DFT results

Ru diffusion along the coincidence interface of Mo(001) with TiN(001), coincidence-site match of 8:9 surface cells, θ = 45°, TiN strain -0.7%, -0.7% / RPBE (remark: the same calculation in r2SCAN missed its lab check; an idealized interface) / E_m(Ru_Mo–V_Mo) along [010]: 2.52 eV / E_m(Ru_Mo–V_Mo) along [1̄00]: 2.52 eV / barrier to ruthenium migration by an interstitial or interstitialcy mechanism along [010]: 1.84 eV / barrier to ruthenium migration by an interstitial or interstitialcy mechanism along [1̄00]: 1.84 eV